Crystal & Symmetry & Case & Method & Result \\
\hline
Ag₃AlGa₂O₆ & C2/m, No. 12 & +2% [001] uniaxial strain & DFT-r2SCAN & softest optical mode frequency at q = 0 (negative if unstable) 82.84 1/cm; ε_∞ (isotropic average) 5.493; polarization-averaged long-wavelength refractive index 2.344 \\
F₈SiSr₂ & C2/m, No. 12 & - & DFT-HSE06 & softest optical mode frequency at q = 0 (negative if unstable) 81.75 1/cm \\
AgH₆Rb₂Rh & P-3m1, No. 164 & -4.5% equibiaxial strain in (0001) & r2SCAN+D3(BJ)-ATM & softest optical mode frequency at q = 0 (negative if unstable) 40.93 1/cm; ε_∞ (isotropic average) 3.656; polarization-averaged long-wavelength refractive index 1.912; birefringence (n_e − n_o) 0.392 \\
ordered Ge₀.₈₇₅Si₀.₁₂₅ & Cm, No. 8 & - & DFT-PBEsol & softest optical mode frequency at q = 0 (negative if unstable) 59.86 1/cm \\
LuOPZn & R-3m, No. 166 & constrained to the LaZnPO lattice & DFT-r2SCAN & softest optical mode frequency at q = 0 (negative if unstable) 55.23 1/cm \\
ordered In₀.₆Al₀.₄N & I-4m2, No. 119 & - & DFT-HSE06 & softest optical mode frequency at q = 0 (negative if unstable) 91.28 1/cm \\
Se₆Ti₂Zr & R-3, No. 148 & - & rVV10 & softest optical mode frequency at q = 0 (negative if unstable) 70.25 1/cm \\
ordered W₀.₈Mo₀.₂ & Fmmm, No. 69 & +0.8% [010] uniaxial strain & EAM (force field) & softest optical mode frequency at q = 0 (negative if unstable) 77.78 1/cm \\
CsFH & C2/m, No. 12 & - & PBEsol+D4 & softest optical mode frequency at q = 0 (negative if unstable) 35.97 1/cm; ε_∞ (isotropic average) 2.252; polarization-averaged long-wavelength refractive index 1.501 \\
Cs₂H₄Mg & I4/mmm, No. 139 & - & DFT-PBEsol & softest optical mode frequency at q = 0 (negative if unstable) 62.44 1/cm; ε_∞ (isotropic average) 3.846; polarization-averaged long-wavelength refractive index 1.961; birefringence (n_e − n_o) -0.072 \\
Ge5SSeTe3 & Cm & -1% biaxial strain in the (001) plane & PET-OMAD-S (machine-learned potential) & softest optical mode frequency at q = 0 (negative if unstable) 44.32 1/cm \\
Cu2Ga2STe3 & C2 & - & PET-OMat-S+D3(BJ) (machine-learned potential) & softest optical mode frequency at q = 0 (negative if unstable) 51.78 1/cm \\
Ga₄HgP₄S & R3m, No. 160 & - & DFT-r2SCAN & softest optical mode frequency at q = 0 (negative if unstable) 28.36 1/cm \\
ordered Zn₀.₅Hg₀.₅InF₅ & P-1, No. 2 & - & DFT-r2SCAN & softest optical mode frequency at q = 0 (negative if unstable) -45.79 1/cm; ε_∞ (isotropic average) 2.466; polarization-averaged long-wavelength refractive index 1.570 \\
CsFH₂Sr & P4/mmm, No. 123 & constrained to the CsCaH₂F lattice & DFT-r2SCAN & softest optical mode frequency at q = 0 (negative if unstable) -37.35 1/cm; ε_∞ (isotropic average) 2.989; polarization-averaged long-wavelength refractive index 1.729; birefringence (n_e − n_o) 0.003 \\
CCoMgNi₂ & P4/mmm, No. 123 & - & DFT-PBEsol & softest optical mode frequency at q = 0 (negative if unstable) 135.1 1/cm; phonon contribution to the basal-plane electrical resistivity at room temperature 76.42 uOhm cm; phonon-limited resistivity along the c axis at room temperature 59.30 uOhm cm; e-ph coupling constant 1.192; mean free path l_e of conduction electrons at room temperature 3.558 nm \\
ordered Mg₀.₅Cd₀.₅S & P4/mmm, No. 123 & - & PET-OMAD-S (machine-learned potential) & softest optical mode frequency at q = 0 (negative if unstable) 76.36 1/cm \\
ordered VTa₀.₅Nb₀.₅C₂ & P2/m, No. 10 & - & PET-OMat-S (machine-learned potential) & softest optical mode frequency at q = 0 (negative if unstable) 70.84 1/cm \\
silicon disulfide & Pna2₁, No. 33 & - & r2SCAN+D3(BJ) & softest optical mode frequency at q = 0 (negative if unstable) 99.30 1/cm; Tr(κ_L)/3 at room temperature 8.058 W/(m K); κ_l,avg (300 K, no isotope scattering) 8.156 W/(m K) \\
MgNi₂Zr & P4/mmm, No. 123 & - & DFT (LDA) & softest optical mode frequency at q = 0 (negative if unstable) 143.9 1/cm \\
SC16 gallium arsenide & - & +0.75% equibiaxial strain in (111) & bond-order (force field) & softest optical mode frequency at q = 0 (negative if unstable) 28.02 1/cm \\
Ag₂FrRbTe₂ & P-3m1, No. 164 & constrained to the FrKAg₂Te₂ lattice & PET-MAD-S 1.6 (machine-learned potential) & softest optical mode frequency at q = 0 (negative if unstable) 35.32 1/cm \\
AsPZn & I2₁2₁2₁, No. 24 & - & MACE-MPA-0 (machine-learned potential) & softest optical mode frequency at q = 0 (negative if unstable) 58.78 1/cm \\
B4P3N & Imm2 & +3% biaxial strain in the (010) plane & DFT (LDA) & softest optical mode frequency at q = 0 (negative if unstable) 84.76 1/cm \\
CuGaIrPd & F-43m, No. 216 & - & PET-MAD-S 1.6 (machine-learned potential) & softest optical mode frequency at q = 0 (negative if unstable) 147.3 1/cm \\
In3TePS & P3m1 & - & DFT-PBEsol & softest optical mode frequency at q = 0 (negative if unstable) 62.29 1/cm; phonon contribution to the basal-plane electrical resistivity at room temperature 19.37 uOhm cm; phonon-limited resistivity along the c axis at room temperature 20.12 uOhm cm; e-ph coupling constant 0.526; mean free path l_e of conduction electrons at room temperature 8.051 nm \\
BrH₃S & R3m, No. 160 & +3% axial strain along [1-100] at fixed cross-section & PBEsol+D4 & softest optical mode frequency at q = 0 (negative if unstable) 94.76 1/cm \\
MgLa2Al & Fm-3m & - & SG4 & softest optical mode frequency at q = 0 (negative if unstable) 125.3 1/cm \\
Cu₂Zn₃ & R-3m, No. 166 & - & PET-MAD-S 1.6 (machine-learned potential) & softest optical mode frequency at q = 0 (negative if unstable) 99.36 1/cm \\
cubic double perovskite strontium aluminum tantalate & - & +2.4% axial strain along [001] at fixed cross-section & DFT (LDA) & softest optical mode frequency at q = 0 (negative if unstable) -78.43 1/cm \\
Al₄N₃Sb & P3m1, No. 156 & at 3 GPa & PET-OMAD-S (machine-learned potential) & softest optical mode frequency at q = 0 (negative if unstable) 22.71 1/cm \\
scandium monotelluride & P6₃/mmc, No. 194 & +1.6% equibiaxial strain in (0001) & DFT-HSE06 & softest optical mode frequency at q = 0 (negative if unstable) 74.86 1/cm \\